fcc copper, +0.8% uniaxial strain along [110] by DFT (r2SCAN) => average DOS within approximately ±0.2 eV of the Fermi level 0.283 states/eV per atom, mean Fermi velocity ⟨v_F⟩ 11.51 10⁵ m/s, strain energy E_s 0.206 meV per atom, axial stress under uniaxial loading (tensile positive) 1.098 GPa
NaCl-type lithium iodide, -1% biaxial strain in the (001) plane by HSE06@PBE => calculated minimum direct band gap 5.494 eV; vs lab value: unstrained LiI (Fm-3m): band gap 5.9 eV
FeCoB2 (iron cobalt boride) in P21/m, No. 11, +1.6% biaxial strain in the (001) plane by DFT (PBE) => average DOS within approximately ±0.2 eV of the Fermi level 0.641 states/eV per atom, spin polarisation in the vicinity of the Fermi level -72.39 %, maximum atom-resolved spin moment 1.095 μB, strain energy E_s 5.223 meV per atom, mean in-plane stress σ_∥ (positive = tensile) 6.801 GPa
W2MoSi4Ge2 in C2, No. 5, -3.6% biaxial strain in the (001) plane by LAK => calculated band gap E_g 0.3 eV
Fe2NiPdB4 (iron nickel palladium boride) in Pm, No. 6 by MACE-MPA-0 (machine-learned potential) (remark: without LO-TO splitting) => highest phonon wavenumber at q = 0 (without LO–TO splitting) 679 cm-1
Zn6GaAl3O12 in Cm by DFT (PBE) => lowest zone-center optical phonon frequency (negative if imaginary) 60.67 cm-1
anatase-type stannic oxide by PBE+D3 => energy relative to the P6222 phase -381.4 meV per atom
ordered Si0.5Ge0.5 in Ama2, No. 40, +1% uniaxial strain along [010] by HSE06@PBE => calculated minimum direct band gap 1.025 eV